Calculated properties

According to r2SCAN+rVV10, SnPbSSe (space group Amm2) (+1.6% uniaxial strain parallel to [100]) has an electron effective mass m* of 0.22 m_e.